formula	system	theory	remark	Bader charge on C in the ground state [e]	C Bader charge (core-hole state, incl. hole charge) [e]	change in adsorbate Bader electron population from the ground state to the core-hole state (overestimates electron transfer)
dried a-SiO2 with strained, exposed Si atoms and 1.4 free OH groups per nm²	C atom (bonded to 2 H, C and P) of intact adsorbed BuPO3H2, θ = 0.69 nm⁻²	r2SCAN on r2SCAN+rVV10 geometries	one small patch, and a learned potential made the glass; the surface is metastable, as it has a lower form; at best metastable, as a reacted form is lower	-0.67	-1.40	0.09